First-principles data

Ag4TiTe4 in I-42m by r2SCAN+rVV10 -> nearest neighbours (Ti–Te) 2.69 Å, nearest neighbours (Ag–Te) 2.73 Å